S<sub>8</sub>O (octasulfur monoxide) in Pca2<sub>1</sub> by r²SCAN+D3(BJ) => longest distance from S to its first shell of neighbours 2.227 Å
Ga<sub>2</sub>In<sub>2</sub>SSe<sub>3</sub> in Pm, -3.6% biaxial strain in the (001) plane by HSE06+D3 => longest distance from S to its first shell of neighbours 2.524 Å
CdCu<sub>4</sub>S<sub>4</sub>Se<sub>4</sub>Si<sub>2</sub>Zn in P1, +1% uniaxial strain along [010] by r2SCAN => longest distance from S to its first shell of neighbours 2.543 Å, mean transverse strain -0.296 %
TeSO4 in C2/c, at 2 GPa by HSE06+D3 => longest distance from S to its first shell of neighbours 1.431 Å, change in volume -14.50 %
Sn3SiS4Se4 in P2/m, +0.75% biaxial strain in the (100) plane by HSE06+D3 => longest distance from S to its first shell of neighbours 2.576 Å, strain normal to the (100) plane -0.569 %
TaNb3S8 in Imm2, at 3 GPa by r²SCAN+D3(BJ) => longest distance from S to its first shell of neighbours 2.476 Å, change in volume -5.647 %
LiS<sub>8</sub> in Cm, at 3 GPa by r2SCAN => longest distance from S to its first shell of neighbours 1.896 Å, change in volume -10.62 %
C<sub>4</sub>N<sub>5</sub>S<sub>3</sub> in P-1, at 1.5 GPa by r²SCAN+D3(BJ) => longest distance from S to its first shell of neighbours 1.722 Å, change in volume -6.985 %
monoclinic silver antimony sulfide in C2/c, -1.2% biaxial strain in the (100) plane by r2SCAN => longest distance from S to its first shell of neighbours 2.632 Å, strain normal to the (100) plane 1.262 %
Ag<sub>2</sub>BaMnS<sub>4</sub> in I222 by PBEsol => longest distance from S to its first shell of neighbours 2.691 Å
Ge<sub>6</sub>SSe<sub>4</sub>Te in Cm, at 3 GPa by HSE06 => longest distance from S to its first shell of neighbours 3.060 Å, change in volume -7.048 %
InKS<sub>2</sub> in Pna2<sub>1</sub>, -1% biaxial strain in the (100) plane by r2SCAN => longest distance from S to its first shell of neighbours 2.495 Å, strain normal to the (100) plane 0.928 %